formula  symmetry  case  method  result  measured
TiHfTaSe6  P3m1  -  rVV10  formation energy per atom -1.0 eV per atom  -
Hf2N2Se  Immm  -  optB86b-vdW  lowest zone-centre optic mode frequency (negative when imaginary) 46.06 cm⁻¹  -
NaHO  P4/nmm  -  rev-vdW-DF2  formation energy per atom -1.4 eV per atom  NaHO (α, Cmcm): formation enthalpy -426.6 kJ/mol (298 K)
AgPbSeF  P4/nmm  (001)-plane biaxial strain: -2%  PET-OMAD-S (machine-learned potential)  energy difference ΔE with respect to the unstrained lattice 4.378 meV per atom; avg. in-plane stress (+ = tension) -1.811 GPa  -